First-principles data

According to PBEsol, CoNb4Ru5 in C2/m has an atomic volume of 15 Å3/atom.

According to vdW-DF2, CsHg2Te4Tl in I222 (remark: doubtful: it includes the strain energy of another functional's geometry) has an E_form of -0.3 eV atom⁻¹.

At the PBEsol level, AgLaYZn in P4mm shows a lowest optical phonon frequency at Γ (imaginary shown as negative) of 76.29 cm-1.

According to r2SCAN, a neutral In vacancy (next to 3 As and 1 Sb) in In3GaAs3Sb in Pmm2 (32-atom cell) has an average displacement of first-nearest-neighbor atoms away from the defect site of -0.646 angstrom and a maximum host-atom displacement of 2.346 angstrom.

According to PBEsol, a (100) slab of Ni2PtRh in I-4m2 (3.6-Å-thick slab) has an E_vac − EF of 5.3 eV.

At the HISS level, the (101) surface of La3Cr2N6 in I4/mmm (11.2 Å film) (remark: doubtful: this k-mesh is coarse for a metal) shows an E_vac − EF of 4.1 eV.

At the r2SCAN+D3(BJ) level, a neutral missing carbon atom (VC) in BiC2SnY4 in P-6m2 (32-atom cell, μi = μi(pure element)) shows a formation energy of 1.9 eV.

According to r2SCAN+D3(BJ), O8Ti2VW in Cmmm (remark: not the ground state) has a DOS near EF (about ±0.4 eV) of 0.330 states/eV per atom, a spin polarization near the Fermi level of 57.99 % and a highest spin magnetic moment among all atomic sites of 1.804 μB.

At the r2SCAN+D3(BJ) level, HfPtSe3Te in C2/m shows an E_form of -0.8 eV atom⁻¹.

According to r2SCAN, a neutral missing oxygen atom (VO) (next to 3 Si) in CdGa2O6Si in P-3m1 (40 atoms per supercell) has a calculated widest band gap in the vicinity of the Fermi level of 0.667 eV and a calculated E_gap (HOMO-LUMO) of 0.667 eV.

According to PBEsol, a slab model of the (100) surface of CuNb2O6 (thickness ≈ 11 Å, indices referred to the ordered cell, S substituted for the outermost O) has an average distance from each atom to its closest neighbor of 1.920 angstrom, a thickness excluding van der Waals radii of 10.71 angstrom and a distance from a substituted site to the nearest host atom in the film of 2.300 angstrom.

According to optB88-vdW, the (11-20) surface of BaPdP in P-6m2 (6.2 Å film) (remark: doubtful: it includes the strain energy of another functional's geometry) has a surface energy σ of 0.9 J/m2.

According to HSE06, Al3Fe4GaIr4Mn4 in P-43m (remark: doubtful) has an atomic volume of 14 Å3/atom.

According to r2SCAN, a neutral missing platinum atom (VPt) (site 2 of 2) in MoPt3 in I4/mmm (36-atom simulation cell, Pt-rich chemical potentials) has a formation energy of 1.9 eV.

At the EAM (force field) level, Co8Pt3 in C2/m shows an atomic volume of 12 Å3/atom.

At the HSE06 level, a (100) slab of Ag5Ba6Pd in Cmmm (8.4-Å-thick slab) shows a calculated band gap of 0.0 eV.

At the r2SCAN level, a neutral Si vacancy in HfGeSi2O8 in Immm (48-atom cell) shows an average displacement of first-nearest-neighbor atoms away from the defect site of 0.218 angstrom and a maximum host-atom displacement of 0.395 angstrom.

At the r2SCAN level, Ta4W2Mo3 in P-3m1 shows a calculated band gap of 0.0 eV.

According to SevenNet-0+D3(BJ) (machine-learned potential), a neutral sulfur antisite on the tellurium site (STe) (site 2 of 3) in Hg5SSeTe3 in Cm (30-atom cell, μi = μi(pure element)) has a formation energy of -0.2 eV.

At the r2SCAN level, a substitutional manganese impurity at the copper site (MnCu) (site 1 of 2) in Cu2Yb in P63/mmc (1 of 24 replaced) shows a highest spin magnetic moment among all atomic sites of 3.794 μB.

According to HSE06, low-temperature orthorhombic CNNa in Pmmn has a calculated band gap of 6.9 eV.

According to PBEsol, a neutral missing yttrium atom (VY) in GaN5Sc2Y2 in R-3m (30-atom cell, μi = μi(pure element)) has a formation energy of 8.6 eV.

At the rMS-RPBEl level, a substitutional iron impurity at the aluminum site (FeAl) in Al2AsIn2P3 in Cmm2 (1 of 8 replaced) shows a calculated widest band gap in the vicinity of the Fermi level of 0.518 eV and a calculated E_gap (HOMO-LUMO) of 0.518 eV.

At the vdW-DF2 level, a substitutional boron impurity at the germanium site (BGe) in GeO4Zn2 in I41/amd (1 of 4 replaced) shows a highest spin magnetic moment among all atomic sites of 0.147 μB.